Computed values

- tetragonal WAs2 [I4/mmm]: PBE+D3(BJ) (remark: doubtful) mean Fermi velocity 5.398 10⁵ m/s
- CrB-type CaSi [Cmcm]: DFT-PBE (remark: doubtful) mean Fermi velocity 3.442 10⁵ m/s
- hexagonal TaN [P6_3/mmc]: DFT-r2SCAN (remark: doubtful) mean Fermi velocity 5.007 10⁵ m/s
- simple cubic Sb: DFT-PBEsol mean Fermi velocity 16.20 10⁵ m/s, shear modulus (Hill average) 25.76 GPa, Young's modulus (Hill average) 68.17 GPa, elastic constant C11 157.0 GPa, elastic constant C12 17.94 GPa, elastic constant C44 11.26 GPa [expt.: Sb (R-3m): Young's modulus 77.759 GPa; Sb (trigonal, R-3m): shear modulus 20 GPa]
- rhombohedral PbHgSe2 [R-3m], at 1.5 gigapascals: DFT-PBE mean Fermi velocity 4.685 10⁵ m/s
- half-Heusler ErNiSb [F-43m], -2.25% biaxial strain in the (001) plane, other dimensions held: DFT-PBEsol mean Fermi velocity 0.930 10⁵ m/s, largest spin moment on one atom 2.645 μB, energy relative to the unstrained cell 15.87 meV/atom, mean in-plane stress, positive in tension -5.899 GPa
- Al: DFT-PBE (remark: doubtful) mean Fermi velocity 14.98 10⁵ m/s
- orthorhombic MoAl [Cmmm], +1.5% [100] uniaxial strain: DFT (LDA) (remark: doubtful) mean Fermi velocity 5.987 10⁵ m/s
- tetragonal NiCu2Zn [P4/mmm], uniaxially strained by +3% along [001], zero transverse strain: DFT-r2SCAN (remark: doubtful) mean Fermi velocity 6.186 10⁵ m/s
- CdMnAsCl [R3m], -2% biaxial strain in the (10-10) plane: DFT-PBE (remark: not the ground state) mean Fermi velocity 2.754 10⁵ m/s, largest spin moment on one atom 4.149 μB, energy relative to the unstrained cell 2.618 meV/atom, mean in-plane stress, positive in tension -0.680 GPa
- PtNiS2 [Pmmm]: DFT-PBEsol (remark: doubtful) mean Fermi velocity 2.596 10⁵ m/s
- 1T-PdSe2 [P-3m1], at 3 gigapascals: DFT (LDA) (remark: doubtful) mean Fermi velocity 5.547 10⁵ m/s
- monoclinic LiNiO2 [C2/m]: WC mean Fermi velocity 1.451 10⁵ m/s, largest spin moment on one atom 0.725 μB
- hcp Ir [P63/mmc], at 5 GPa: DFT (LDA) (remark: doubtful) mean Fermi velocity 5.559 10⁵ m/s
- cubic CuHf [Pm-3m]: DFT-PBEsol mean Fermi velocity 2.859 10⁵ m/s, spin polarisation near the Fermi level 5.12 %, shear modulus (Hill average) 28.04 GPa, Young's modulus (Hill average) 78.80 GPa, elastic constant C11 155.7 GPa, elastic constant C12 129.6 GPa
- hexagonal ordered Si0.5Ge0.5 [P6_3/mmc]: DFT-PBE mean Fermi velocity 11.71 10⁵ m/s, energy relative to the I-4m2 structure 31.79 meV/atom
- orthorhombic AgAlOSe [Pmm2], at 2 gigapascals: r²SCAN+D3(BJ) mean Fermi velocity 4.963 10⁵ m/s
- tetragonal Ag2CoAl [P4/mmm], at 6 gigapascals: WC mean Fermi velocity 3.192 10⁵ m/s
- hexagonal NiCu [P-6m2]: DFT-PBEsol mean Fermi velocity 3.442 10⁵ m/s, energy relative to the CuPt type structure 15.26 meV/atom
- rhombohedral MgAg [R-3m]: DFT (LDA) (remark: doubtful) mean Fermi velocity 10.71 10⁵ m/s
- cubic LiRhPtBi [F-43m], at 9 gigapascals: WC mean Fermi velocity 3.125 10⁵ m/s
- trigonal AuGaBi2 [P3m1]: DFT-PBE (remark: doubtful) mean Fermi velocity 6.179 10⁵ m/s
- InBi [R-3m]: DFT (LDA) (remark: doubtful) mean Fermi velocity 11.91 10⁵ m/s
- orthorhombic YNbCoAu [Amm2], at 12 gigapascals: DFT (LDA) mean Fermi velocity 3.367 10⁵ m/s
- monoclinic Se [C2/m]: PBE+D3(BJ) mean Fermi velocity 5.766 10⁵ m/s, energy relative to the P3121 structure 98.99 meV/atom
- ZrBr [R-3m]: optB88-vdW mean Fermi velocity 1.564 10⁵ m/s
- bcc Ag: RPBE mean Fermi velocity 14.12 10⁵ m/s, elastic constant C11 70.23 GPa, elastic constant C12 74.08 GPa, elastic constant C44 49.80 GPa
- CsCl-type MgRh [Pm-3m]: DFT-PBE mean Fermi velocity 5.782 10⁵ m/s
- rhombohedral ordered In0.5Ga0.5As [R-3m], lattice fixed to that of InGaSb2: DFT-r2SCAN (remark: doubtful) mean Fermi velocity 6.470 10⁵ m/s
- SrInSi2 [P4/mmm], at 0.5 GPa: MS2 (remark: doubtful) mean Fermi velocity 7.506 10⁵ m/s
- tetragonal CdAgCu2 [P4/mmm]: DFT-PBEsol (remark: doubtful) mean Fermi velocity 11.25 10⁵ m/s
- Fe3Ni [Pm-3m], on the lattice of Fe3Pt: DFT-PBE (remark: doubtful) mean Fermi velocity 2.452 10⁵ m/s